| Crystal | Case | Method | Remark | Optical dielectric constant along the a axis | High-frequency relative permittivity ε∞ in the b direction | c-axis electronic dielectric constant |
|---|---|---|---|---|---|---|
| Sn-substituted perovskite SrTiO3 (1 Sn on Ti sites per 8 formula units) | stress-free, space group R3, pseudocubic axes a ≤ b ≤ c | PBEsol on r2SCAN+rVV10 geometries | this method missed its lab check | 5.80 | 5.80 | 5.80 |
| perovskite SrTiO3 with 2 substitutional Ta_Ti and 1 V_Sr in 4 formula units | most favorable arrangement found, cell and ions relaxed, space group C2, referred to pseudo-cubic axes a ≤ b ≤ c | PBEsol on r2SCAN+rVV10 geometries | this method missed its lab check; its symmetry isn't settled | 5.82 | 5.80 | 5.82 |
| Ca3Zr2O7 member of the Ruddlesden-Popper homologous series | (001) film at -2% biaxial strain, space group Cmc21, the ideal Ruddlesden-Popper cell's axes a ≤ b | PBEsol | the same calculation in PBEsol on the r2SCAN+rVV10 structure missed its lab check | 4.41 | 4.41 | 4.32 |
| perovskite-type SrHfO3 in which gallium replaces 1 of the hafnium atoms and fluorine replaces 1 of the oxygen atoms in 8 formula units | most favorable arrangement found, cell and ions relaxed, space group P1, referred to pseudo-cubic axes a ≤ b ≤ c | PBEsol on r2SCAN+rVV10 geometries | this method missed its lab check | 4.36 | 4.37 | 4.28 |
| rutile TiO2 with 2 B for Ti and 1 O vacancy in 16 formula units | lowest arrangement found, stress-free, space group P1, the ideal rutile cell's axes a ≤ b | LDA | the same calculation in PBEsol on the r2SCAN+rVV10 structure missed its lab check | 6.45 | 6.55 | 7.20 |
| rutile polymorph of TiO2 | (110) film at -3% biaxial strain, space group Imma, the ideal rutile cell's axes a ≤ b | PBEsol | the same calculation in PBEsol on the r2SCAN+rVV10 structure missed its lab check; functionals give different space groups | 6.76 | 6.76 | 8.20 |
| Sr3Hf2O7 member of the Ruddlesden-Popper homologous series | stress-free crystal, space group 36 (Cmc21), undistorted RP cell directions, a no longer than b | LDA | the same calculation in PBEsol on the r2SCAN+rVV10 structure missed its lab check | 4.24 | 4.24 | 4.21 |
| anatase-type TiO2 with Zr occupying 2 of the Ti sites in 8 formula units | SG P-1, 1 SQS cell, unstressed, ideal-anatase axes a ≤ b | LDA | the same calculation in PBEsol on the r2SCAN+rVV10 structure missed its lab check | 6.29 | 6.18 | 5.65 |